DFT results

Crystal; Symmetry; System; Theory; Remark; Volume [Å³/atom]
monoclinic AlInO6Y2; Cm, no. 8; (100)-plane biaxial strain: -2%; r2SCAN+rVV10; -; 12.4
monoclinic As2Ga2InP; Cm, no. 8; -; DFT (PBEsol); -; 23.6
orthorhombic Fe3Se; Cmcm, no. 63; -; optPBE-vdW; doubtful: it relaxed to a cell whose proportions differ from the given one's by over 8%; 13.9
rhombohedral HfMgO6ScY; R3, no. 146; (0001)-plane biaxial strain: -1.2%; DFT-LDA; -; 11.5